Calculated properties

Within r2SCAN+rVV10, triclinic CaCl₆Hg₂ [P1̄] is found to have an electron mass within layers of 0.59 m_e, an electron density of states mass of 0.60 m_e, an effective density of conduction states at 300 K of 1.2e+19 per cm³, a distance to the next conduction band of 0.50 eV, a hole mass of 1.7 m_e and a hole mass within layers of 1.3 m_e.
monoclinic AlFrP₂S₇ [C2] was studied in r2SCAN+rVV10, where its hole mass (along b) equals 2.8 m_e, its hole mass (at 19° from a) equals 2.9 m_e and its hole mass (at 19° from the normal to the ab plane) equals 3.6 m_e.
orthorhombic BaRh₅Sb₃ [Cmcm] was studied in r2SCAN, where its states at the Fermi level equals 0.49 per eV per atom.
orthorhombic InSn₃Y₄ [Pmm2] was studied in r2SCAN, where its mean interband ε2 from 800 to 2500 nm equals 19.
Sr4In3Sn [Pmm2] was studied in r2SCAN, where its nearest neighbours (In–In) equals 2.99 Å, its nearest neighbours (In–Sn) equals 3.00 Å, its nearest neighbours (Sr–In) equals 3.48 Å and its nearest neighbours (Sr–Sn) equals 3.48 Å.
orthorhombic CuF₈Ni₂Sr [Cmmm] was studied in r2SCAN+U shifted to the HSE06 gap, where its refractive index at 589 nm (along a) equals 1.51, its refractive index at 589 nm (along b) equals 1.45 and its refractive index at 589 nm (along c) equals 1.51.
Within r2SCAN+rVV10 shifted to the HSE06 gap, C18H10Cl2 [P-1] is found to have a refractive index at long wavelengths of 2.16, an electronic permittivity of 4.65, a refractive index at 589 nm of 2.46, a birefringence at long wavelengths of 0.742, a birefringence at 589 nm of 1.321 and an onset of direct absorption at 1 per μm of 1.74 eV.
hexagonal AgAuCa₂P₂ [P6̄m2] was studied in r2SCAN, where its elastic constant (C11) equals 166 GPa, its elastic constant (C12) equals 80.3 GPa, its elastic constant (C13) equals 30.7 GPa, its elastic constant (C33) equals 91.6 GPa and its elastic constant (C44) equals 31.0 GPa.
Within r2SCAN, monoclinic Cu₃Ga₈Zn₂ [P2/m] is found to have an absorption of a small sphere in water (400 to 700 nm) of 7.7 μm²/μm³ and an absorption of a small sphere in water (700 to 1350 nm) of 2.0 μm²/μm³.
Within r2SCAN, tetragonal Ag₃Ga₄La₂Mg [P4̄m2] is found to have an interband ε2 (0.5 eV) of 56, an interband ε2 (0.75 eV) of 41, an interband ε2 (1 eV) of 27, an interband ε2 (1.25 eV) of 23, an interband ε2 (1.5 eV) of 17 and an interband ε2 (2 eV) of 14.
Within r2SCAN, rhombohedral Cd₂In₂Pd₃ [R3̄m] is found to have a volume of 18.9 Å³/atom.
Within r2SCAN, rhombohedral Ag₃Bi₂FrK₂ [R3̄m] is found to have a r2SCAN gap without the coupling of 1.17 eV.